| formula | system | functional | remark | Zn 1s binding energy shift in the initial-state approximation, relative to the Zn mean in the pristine film [eV] | initial-state contribution to the Zn 1s binding energy shift, referenced to the same atom with no defect present [eV] |
|---|---|---|---|---|---|
| low-density a-InGaZnO₄ (ρ = 5.53 g/cm³) | Zn atom (bonded to 4 O; 3.81 Å from the defect) at an O vacancy holding one H (charge -1; as H on metal; the missing O was bonded to 1 In and 2 Ga; nearest metals Ga at 1.6 Å, In at 2.3 Å, Ga at 2.6 Å, Zn at 3.5 Å and Ga at 3.5 Å) | r2SCAN meta-GGA | not checked against measurements; a learned potential made the glass; metals trap two of the electrons, and in HSE06 such forms are almost never as stable as charge +1; includes a lasting rearrangement of the glass; without the cell's charged background, about 0.2 eV higher per unit of positive charge; with the core hole its sign may differ | 0.53 | 0.60 |